Mo2Nb2TlRbO12 (R3m), (11-20) surface, a different cut
functional: r2SCAN
remark: may be polar
surface energy: 1.98 J/m²